Simulation summary

With scalar-relativistic ωB97M-V, we obtain for an isolated pair of neutral Sc and Se atoms (lowest electronic state found, relative to the separate atoms) (remark: not checked against measurements) an energy relative to the separated atoms at R = 0.25 Å of 7780.3 eV, an energy relative to the separated atoms at R = 0.3 Å of 5064.1 eV, an energy relative to the separated atoms at R = 0.35 Å of 3492.8 eV, an energy relative to the separated atoms at R = 0.4 Å of 2500.3 eV, an energy relative to the separated atoms at R = 0.45 Å of 1760.1 eV and an energy relative to the separated atoms at R = 0.5 Å of 1261.6 eV.
With rev-vdW-DF2, we obtain for detachment of C2H4 from surface-bound Ru(C2H4), with both C2H4 and Ru staying adsorbed, on Ru(10-11) (remark: this method missed its lab check; DFT didn't follow the whole path) an Ea from the adsorbed reactant of 0.36 eV.
With harmonic transition-state theory on r²SCAN+rVV10//rev-vdW-DF2, we obtain for CH2CC(a) → CHCC(a) + H(a) on the Al-terminated (110) face of Al3Ta (remark: the same calculation in rev-vdW-DF2 missed its lab check on barriers) a lg(k_fwd/s⁻¹) at 200 °C of 1.2, a lg(k_fwd/s⁻¹) at 300 °C of 3.2, a lg(k_fwd/s⁻¹) at 400 °C of 4.7 and a common logarithm of the rate constant of the back reaction in s⁻¹ per site, at 300 °C and unit coverages of 1.6.
With r²SCAN+rVV10, we obtain for ZrO2 in the centrosymmetric, antipolar orthorhombic Pbca structure (epitaxially strained to the (111) plane of the polar phase at +3% biaxial strain, in its own lowest-energy orientation) (remark: not checked against measurements) a ΔE relative to the polar Pca2_1 film of 6.6 meV per formula unit.
With r2SCAN meta-GGA, we obtain for an In atom (bonded to 6 O; to 5 O without the defect; 3.70 Å from the defect) at an O vacancy holding one H (charge -1; as H on metal; the missing O was bonded to 1 In, 2 Ga and 1 Zn; nearest metals Ga at 1.8 Å, Ga at 2.1 Å, In at 2.3 Å, Zn at 2.4 Å and In at 3.7 Å) in amorphous InGaZnO4 (remark: such values missed their lab check, which had only other elements; a learned potential made the glass; metals trap two of the electrons, and in HSE06 such forms are almost never as stable as charge +1) a QCC C_Q for In-115 of -268 MHz and an EFG asymmetry parameter η of 0.49.
With LAK on r²SCAN geometries, we obtain for an In atom (bonded to 6 O at 2.09 to 2.42 Å) in amorphous mixed oxide of indium, gallium and zinc in the atomic proportions 10:1:1 (melt-quench model no. 1, without defects) (remark: such values missed their lab check, which had only other elements; a learned potential made the glass) a QCC C_Q for In-115 of 115 MHz.
With ωB97M-V//ωB97X-D3(BJ), we obtain for gaseous Si(vinyl)F3 (name: trifluoro(vinyl)silane) a carbon 2p content of the orbital vacated by vertical electron removal of 93 % and a root-mean-square radius of the orbital emptied on vertical ionisation of 1.3 Å.
Calculations on Ru on Al's site in GaAl7N8 [Cm] (an ordered alloy, on the 4b site with 4 N neighbours at a mean 1.89 Å) with HSE06 hybrid DFT (remark: less sure for a partly filled d or f shell; the host's gap may be too narrow) yield an ε(−2/−1) − Ev of 4.33 eV and an Ec − ε(−2/−1) of 0.90 eV.